DFT results

When Ti2NbNi3Cu3Al3 (Imm2) is calculated with DFT (PBEsol), the volume per atom is 13.0 Å³ per atom.
We ran hybrid DFT (HSE06) on dialuminum tritelluride (I41md) (+3.6% axial strain in the [110] direction) and found that its volume per atom is 36.1 Å³ per atom.
When Nb3TeS5 (P31m) is calculated with r2SCAN+D3(BJ), the volume per atom is 20.7 Å³ per atom.
We ran DFT (PBEsol) on Ga4Al2As3Bi3 (P3m1) and found that its volume per atom is 27.1 Å³ per atom.
When Al7InN2As6 (Pmm2) is calculated with DFT (PBEsol), the volume per atom is 19.6 Å³ per atom.
We ran DFT (r2SCAN) on Mg2PtO4 (Cmmm) and found that its volume per atom is 11.0 Å³ per atom.
We ran DFT (LDA) on HgCu7 (Fm-3m) and found that its volume per atom is 12.1 Å³ per atom.
We ran DFT (r2SCAN) on AlYBaO4 (I4mm) and found that its volume per atom is 13.3 Å³ per atom.